DFT results

Task: estimate the r2SCAN result for the lanthanum yttrium platinum silicide LaYPt2Si2 (P-3m1).
Answer: La 5d electron count per atom (filled states) 2.0, mean energy of the filled lanthanum 5d states measured from the Fermi level -2.45 eV, La 4f electron count per atom (filled states) 0.2, mean energy of the filled lanthanum 4f states measured from the Fermi level -1.81 eV, Y 4d electron count per atom (filled states) 1.9 and mean energy of the filled yttrium 4d states measured from the Fermi level -2.74 eV

Task: estimate the r2SCAN result for Zr2IrCu (Pmc21).
Answer: Zr 4d electron count per atom (filled states) 3.1, mean energy of the filled zirconium 4d states measured from the Fermi level -2.42 eV, Ir 5d electron count per atom (filled states) 8.0, mean energy of the filled iridium 5d states measured from the Fermi level -3.26 eV, Cu 3d electron count per atom (filled states) 9.6 and mean energy of the filled copper 3d states measured from the Fermi level -3.54 eV

Q: What does r2SCAN give for LaP3O9 (C2221)?
A: The La 5d electron count per atom (filled states) is 1.0, the DOS-weighted average of E − E_VBM over occupied La 5d states is -3.60 eV, the La 4f electron count per atom (filled states) is 0.2, the DOS-weighted average of E − E_VBM over occupied La 4f states is -2.41 eV, the P 3p electron count per atom (filled states) is 1.1 and the DOS-weighted average of E − E_VBM over occupied P 3p states is -5.80 eV.

Task: estimate the r2SCAN result for ZnSeO4·H2O (C2/c).
Answer: O 2p electron count per atom (filled states) 5.0 and DOS-weighted average of E − E_VBM over occupied O 2p states -2.86 eV